DFT-r2SCAN predicts that AgPd9Ni2 (space group P4/mmm, No. 123) has a m(Ni) of 1.20 μ_B.
DFT-r2SCAN predicts that Al4Rh5Mn (space group P4/mmm, No. 123) has a m(Mn) of 3.99 μ_B.
r²SCAN+U predicts that WP2O7 (space group P2_1, No. 4) has a m(W) of 0.96 μ_B.
r²SCAN+rVV10 predicts that Eu4AsSe3 (space group I4/mmm, No. 139) has a m(As) of -0.16 μ_B.
r²SCAN+U predicts that Gd2Cu(SeO3)4 (space group P21/c) has a m(Gd) of 6.90 μ_B and a m(Cu) of -0.70 μ_B.
DFT-r2SCAN gives Co9VTa2 (space group P4/mmm, No. 123) a m(Ta) of -0.27 μ_B and a m(V) of -1.12 μ_B.
r²SCAN+rVV10 gives NpPa2Na3Se6 (space group C2/m, No. 12) a m(Pa) of 1.32 μ_B and a m(Np) of 3.74 μ_B.
r²SCAN+rVV10 gives Cr2ScTe4 (space group C2/m, No. 12) a m(Sc) of 0.18 μ_B and a m(Cr) of 3.43 μ_B.
DFT-r2SCAN gives AlMn5Ta2B2 (space group P4/mbm, No. 127) a m(Ta) of -0.39 μ_B, a m(Al) of -0.04 μ_B and a m(B) of -0.13 μ_B.
DFT-r2SCAN gives InAuNi4 (space group F-43m, No. 216) a m(Ni) of 0.43 μ_B.
DFT-r2SCAN predicts that Ga5Co2Zr (space group I4/mmm, No. 139) has a m(Co) of 0.50 μ_B.
r²SCAN+rVV10 predicts that EuN2H6Br2 (space group C2/m, No. 12) has a m(Eu) of 6.81 μ_B.
DFT-r2SCAN gives Pa2MnSe6 (space group P2_1/c, No. 14) a m(Mn) of 4.07 μ_B and a m(Pa) of 0.31 μ_B.
DFT-r2SCAN predicts that Ru3MnHf4 (space group P4/mmm, No. 123) has a m(Mn) of 0.49 μ_B.
DFT-r2SCAN predicts that Pu2LaNa3S6 (space group C2/m, No. 12) has a m(Pu) of 4.74 μ_B.
DFT-r2SCAN gives Au4NbTi (space group P4/mmm, No. 123) a m(Ti) of 0.81 μ_B and a m(Nb) of 0.04 μ_B.